DFT results

CuNaCsP in P2<sub>1</sub>/m, #11, Si incorporated on the P sublattice, 1 out of 8; PBEsol (remark: doubtful: the moment doesn't fit the electron count, so bands are partly filled on this k-mesh); total magnetization of the cell: 0.759 Bohr magnetons; maximum site-projected spin moment: 0.108 Bohr magnetons